We ran rev-vdW-DF2//r²SCAN+rVV10 on the etch step (*Si)SiF3 + F(g) → *Si• + SiF4(g) (F• breaking the last Si-Si back bond; once the site has reacted with 2 HF) on Si(110) with one H on each top Si atom (1.25 nm^2 surface supercell) (remark: not checked against measurements) and found that its reaction energy (from the separated reactants to the separated products) is -5.39 eV, its reaction energy (from the separated reactants to the adsorbed products, before desorption) is -5.59 eV and its desorption energy of the gaseous product is 0.20 eV.